Simulation summary

amorphous GeS2, reaction S-S + H2O → S-OH + H-S of one molecule with one S-S bond, at one 2.06 Å bond picked for a low transition state, with the attacked S bonded to 1 S and 1 Ge, and the leaving S to 1 S and 1 Ge at an angle of 100° to the bond
functional: PBE0-D3(BJ) on r2SCAN+rVV10 geometries
remark: the same calculation in r2SCAN+rVV10 missed its lab check on reaction energies; a learned potential made the glass
overall reaction energy from the free gas molecule and guest-free glass to the product (negative if downhill): 0.91 eV

porous methylated silica glass (SiCOH) containing two CH3 groups per three Si (modeled by Si27C18O45H54), reaction Si-CH3 + CH3OH → Si-OCH3 + CH4 of one molecule with one Si-CH3 bond, at one 1.84 Å bond picked for a low transition state, with the attacked Si bonded to 3 O and 1 C, and the leaving C to 3 H and 1 Si at angles of 111°, 111° and 112° to the bond
functional: PBE0-D3(BJ) on r2SCAN+rVV10 geometries
remark: the same calculation in r2SCAN+rVV10 missed its lab check on reaction energies; the glass is a bond-switching model
reaction energy ΔE (from the isolated molecule and bare glass, byproduct released as gas, negative if favorable): -1.18 eV

zinc-blende-structure ZnS(110), clean, etch step *SH + *SH → *S + H2S(g) (H2S forming from SH and a neighbouring SH; once the site has reacted with 2 HBr), 1.22 nm² cell
functional: ωB97M-V//r2SCAN+rVV10
remark: not checked against measurements; the initial surface may have a lower form
reaction energy to the separated products: 0.98 eV
reaction energy to the adsorbed products, before desorption: 0.07 eV

the reaction Ni(acac)2* + O* → Ni(acac)* + CH3C(O)2CHC(CH3)O* on Ni(111), acac: acetylacetonate
functional: rev-vdW-DF2
remark: this method puts whole depositions too far uphill
reaction energy for separately adsorbed reactants and products: 1.36 eV

dissociation of adsorbed Rh(CH2CHCHCH) into Rh* and CH2CHCHCH* on Rh(100)
functional: r2SCAN+rVV10//rev-vdW-DF2
remark: this method puts whole depositions too far uphill
reaction energy for separately adsorbed reactants and products: -0.06 eV

cleavage of AlH(CH3)2I* into AlH(CH3)2* and I* on the Al/Cu-terminated (101) surface of θ-phase CuAl2
functional: rev-vdW-DF2
remark: this method puts whole depositions too far uphill; a bond is so stretched that an adsorbate may be little more than its pieces
reaction energy for separately adsorbed reactants and products: -0.02 eV

the reaction Al(dmap)* → Al* + dmap* on Al-terminated Ni2Al3(10-11), dmap: 1-dimethylamino-2-propoxide
functional: optB88-vdW//rev-vdW-DF2
remark: this method puts whole depositions too far uphill
reaction energy for separately adsorbed reactants and products: -0.39 eV

reaction SiH2SiH2* → 2 SiH2* on Si-terminated ZrSi2(021) (axes c < a < b)
functional: optB88-vdW//rev-vdW-DF2
remark: not checked against measurements
reaction energy for separately adsorbed reactants and products: 0.37 eV

fluorinated m-HfO2(-111) with 18.3 F/nm², ligand transfer F* + SiFCl3 → Cl* + SiF2Cl2, which hands Cl to a top Hf atom (originally bonded to 5 F and 3 O), 1.31 nm² cell
functional: rev-vdW-DF2//r2SCAN+rVV10
remark: not checked against measurements; other bonds change too; the product has a lower form; the starting site has a lower form; the surface is metastable, as it has a lower form
ΔE (separated reactants → separated products): 0.76 eV
ΔE_des of the gaseous product: 0.65 eV

CH3OH* → CH3O* + H* on Hf/N-terminated HfN(100)
functional: RPBE//rev-vdW-DF2
remark: not checked against measurements
reaction energy for separately adsorbed reactants and products: -1.59 eV

amorphous SiO2 with a surface OH concentration of 4.1 per nm², reaction O-H* + O-PCl2* → (O)2PCl* + HCl (later ligand exchange; following O-H* + PCl3 → O-PCl2* + HCl; the grafted P is bonded to one O of the surface), 1.45 nm² cell
functional: r2SCAN+rVV10
remark: not checked against measurements; one patch of a glass that a learned potential made
reaction energy to the separated products: 0.38 eV
reaction energy including product desorption, at the best site found: 0.32 eV
reaction energy to the adsorbed products, before desorption: 0.02 eV
energy of desorption of the gaseous product: 0.36 eV

bare GaP(110) surface, etch step ClF3(g) → Cl (on 1 P) + F (on 1 Ga and 1 P) + 2 F (each on 1 Ga), with the surface's Ga-P parted (ClF3 breaking its Cl-F bond), 1.25 nm² cell
functional: RPBE//r2SCAN+rVV10
remark: not checked against measurements
reaction energy referenced to the separated reactants: -6.77 eV

bare bixbyite In2O3(111) surface, ligand transfer O* + SOBr2 → O-SOBr* + Br*, which hands Br to a top In atom (originally bonded to 5 O), 1.78 nm² cell
functional: RPBE//r2SCAN+rVV10
remark: not checked against measurements; the ligand ends on another atom
energy of reaction at the most stable site found, referenced to the separated reactants: -1.35 eV

the reaction CH3CH2I* → CH3CHI* + H* on Ru(0001) precovered with 2.9 CH2CHCH2 per nm², 1.02 nm² cell
functional: rev-vdW-DF2
remark: not checked against measurements; an adsorbed state may be short-lived
reaction energy for separately adsorbed reactants and products: 0.24 eV

Si0.5Ge0.5(001)-(2×1) at the Si in-plane lattice parameter (ε = −2.0%), otherwise clean, reaction Ge2H5* → GeH2* + GeH3* (decomposition of an adsorbed fragment; the group's GeH3 moves to a surface Si atom that is three or more bonds from its site, and its Ge atom bonds to a surface Ge atom that is two bonds from its site) at the two atoms of one dimer (Si-Ge2H5 and Si-H), 2.36 nm² cell
functional: RPBE//r2SCAN+rVV10
remark: not checked against measurements; a bare dimer is flat rather than buckled in some state; a state with two lone dangling bonds may have a lower, spin-polarized form; its electronic state is in doubt; one random arrangement of the alloy; other bonds change too; the surface rearranged as it relaxed
reaction energy ΔE: 0.46 eV

elementary step Si3H8* → SiH3SiH2SiH2* + H* on CoSi2(111) (Si termination) with CH2CHCH2 pre-adsorbed at 6.3 per nm², 1.12 nm² cell
functional: RPBE//rev-vdW-DF2
remark: not checked against measurements; the surface itself rearranges; the layer rearranges into a higher form than its reference, and a lower one may exist; an adsorbed state may be short-lived; the search may have missed a lower arrangement of the layer
reaction energy for separately adsorbed reactants and products: 2.06 eV

BPSG oxide with atomic ratios B/Si = 3/14 and P/Si = 2/14 (simulation cell Si28B6P4O75), reaction Si-O + HBr → Si-Br + H-O of one molecule with one Si-O bond, at one 1.61 Å bond picked as typical, with the attacked Si bonded to 4 O, and the leaving O to 2 Si at an angle of 150° to the bond
functional: r2SCAN on r2SCAN+rVV10 geometries
remark: the same calculation in r2SCAN+rVV10 missed its lab check on reaction energies; the glass is a bond-switching model
overall reaction energy from the free gas molecule and guest-free glass to the product (negative if downhill): 1.49 eV

surface reaction Mo(NH3)Br(ads) → Mo(HBr)(NH2)(ads) on Mo/N-terminated β-Mo2N(001)
functional: r2SCAN+rVV10//rev-vdW-DF2
remark: this method puts whole depositions too far uphill
reaction energy for separately adsorbed reactants and products: 1.76 eV

surface reaction cyclo[C(CH3)N(CH3)SiHN(CH3)](ads) → SiHN(C(CH3)(NCH3))(CH3)(ads) on Co(0001)
functional: r2SCAN+rVV10//rev-vdW-DF2
remark: not checked against measurements
reaction energy for separately adsorbed reactants and products: -0.18 eV

CH3OH* → CH3O* + H* on Ir(111) with 2.5 Me-amd per nm², 1.61 nm² cell, Me-amd: N,N'-dimethylacetamidinate
functional: optB88-vdW//rev-vdW-DF2
remark: not checked against measurements
reaction energy for separately adsorbed reactants and products: 0.16 eV

otherwise H-covered 3C-SiC(001)-2×1, reaction CH3* + H* → CH2* + H2(g) (elimination from an adsorbed fragment; the group's H leaves with the other site's H) at the two atoms of one dimer (Si-CH3 and Si-H), 1.52 nm² cell
functional: rev-vdW-DF2//r2SCAN+rVV10
remark: not checked against measurements
reaction energy to the adsorbed products, before desorption: 3.29 eV

elementary step AlH(CH3)2* → AlH(CH3)* + CH3* on IrAl(110) (Al/Ir termination) precovered with 7.8 CH3 per nm², 1.02 nm² cell
functional: rev-vdW-DF2
remark: this method puts whole depositions too far uphill; an adsorbed state may be short-lived; the surface itself rearranges; the layer rearranges into a higher form than its reference, and a lower one may exist
reaction energy for separately adsorbed reactants and products: 0.34 eV

reaction AlCpCl* → Al(Cp)* + Cl* on Al/Ru-terminated RuAl(110)
functional: rev-vdW-DF2
remark: this method puts whole depositions too far uphill; an adsorbate's ring lies on the surface, and has nearly left its metal
reaction energy for separately adsorbed reactants and products: 0.40 eV

reaction Al(N(CH3)2)* + H* → Al* + HN(CH3)2* on Al-terminated D023-ZrAl3(110)
functional: RPBE//rev-vdW-DF2
remark: this method puts whole depositions too far uphill
reaction energy for separately adsorbed reactants and products: -0.11 eV

TaI* dissociation to Ta* + I* on Si-precovered (15.7 nm⁻²) Si-terminated TaSi2(10-12), 1.53 nm² cell
functional: optB88-vdW//rev-vdW-DF2
remark: this method puts whole depositions too far uphill; the surface itself rearranges; the layer rearranges into a lower form than its reference; an adsorbed state may be short-lived; the layer is metastable
reaction energy for separately adsorbed reactants and products: 0.58 eV

OH-terminated α-Al2O3(0001) with a bridging-OH coverage of 15.3 per nm², reaction O-AlEt2* + OH → O-AlEt(OH)* + Et (ligand's substitution by a radical; following O-H* + AlEt3 → O-AlEt2* + C2H6; the grafted Al is bonded to one O and one OH of the surface), 1.37 nm² cell
functional: rev-vdW-DF2//r2SCAN+rVV10
remark: not checked against measurements
energy of the separated products relative to the separated reactants: -2.59 eV

reaction cyclo[CH(SiH)CHCHCHCH]* → cyclo[CH(Si)CHCHCHCH]* + H* on Si-terminated Mo5Si3(110)
functional: RPBE//rev-vdW-DF2
remark: not checked against measurements
reaction energy for separately adsorbed reactants and products: -0.20 eV

reaction SiCl* → Cl* + Si* on Si-terminated NbSi2(10-12) precovered with 3.9 N per nm², 1.53 nm² cell
functional: optB88-vdW//rev-vdW-DF2
remark: not checked against measurements; the surface itself rearranges; the layer rearranges into a lower form than its reference; the layer has a lower arrangement that the search missed; the search may have missed a lower arrangement of the layer
reaction energy for separately adsorbed reactants and products: 0.01 eV

(11-20)-oriented AlN surface, otherwise free of adsorbates, reaction C2H5* + H* → C2H6(g) (recombinative desorption) at two bonded surface atoms (Al-C2H5 and N-H), 1.07 nm² cell
functional: RPBE//r2SCAN+rVV10
remark: not checked against measurements
reaction energy to the separated products: 0.00 eV

reaction CH* → C* + H* on Co/Si-terminated CoSi(100) precovered with 15.4 Si per nm², 1.17 nm² cell
functional: r2SCAN+rVV10//rev-vdW-DF2
remark: not checked against measurements; the surface itself rearranges; the layer rearranges into a higher form than its reference, and a lower one may exist; the slab's lower magnetic state isn't used
reaction energy for separately adsorbed reactants and products: 0.72 eV

reaction H2O* → OH* + H* on Si-terminated IrSi(011) (axes b < a < c) precovered with 5.1 OH per nm², 1.57 nm² cell
functional: rev-vdW-DF2
remark: not checked against measurements; the layer rearranges into a higher form than its reference, and a lower one may exist
reaction energy for separately adsorbed reactants and products: 0.06 eV

SiH2I–I bond-breaking step SiH2I2* → SiH2I* + I* on Ni-terminated δ-Ni2Si(100) (b < a < c) with 13.4 Si nm⁻² preadsorbed, 1.05 nm² cell
functional: r2SCAN+rVV10//rev-vdW-DF2
remark: not checked against measurements; the surface itself rearranges
reaction energy for separately adsorbed reactants and products: -2.08 eV